First-principles data

1. Ce$_3$Be$_3$Al$_2$O$_{12}$ (space group Ia-3d, cubic): DFT (r2SCAN) mass that the first step takes up from ice 2.6 %
2. pseudobrookite-type Al$_2$TiO$_5$: DFT (r2SCAN) mass that the first step takes up from ice 9.9 %